Formula & Symmetry & Functional & Result \\
\hline
AlB4As5 & R3m & GGA-PBE & ΔE$_f$ 0.03 eV atom⁻¹ \\
LiScCu$_2$O$_4$ & P4/mmm & GGA-PBEsol & density of electronic states g(E) within roughly 0.4 eV on either side of the Fermi level 0.205 states/eV per atom \\